r2SCAN on r2SCAN+rVV10 geometries predicts that γ-InSe (R3m) with N on 6.25% of the Se sites (1.1×10²¹ cm⁻³) (bulk layered crystal, periodic array of neutral dopants, site beside 3 In (in its layer's upper half, along z), at the undoped r2SCAN+rVV10 lattice, site symmetry 3m, no spin-orbit coupling) (remark: not checked against measurements; another form is close in energy, and other methods may prefer it; its carriers are neither clearly free nor bound; the valence band edge is ill-defined) has a calculated mean energy of the minority-spin impurity band in the gap (above the valence band edge) of 0.25 eV, a calculated bottom of the minority-spin impurity band in the gap (above the valence band edge) of -0.05 eV, a calculated top of the minority-spin impurity band in the gap (above the valence band edge) of 0.35 eV, a filling of the minority-spin impurity band in the gap of 1 %, a share on N of the minority-spin impurity band in the gap of 41 % and a share on N's neighbors of the minority-spin impurity band in the gap of 9 %.